Calculated properties

monoclinic Mo2W2Ge3Si5 (Pm, monoclinic) by SCAN -> heat of formation -0.2 eV/atom
rhombohedral Ag4MgSb2 (R-3m, rhombohedral) by DFT-PBE -> heat of formation 0.0 eV/atom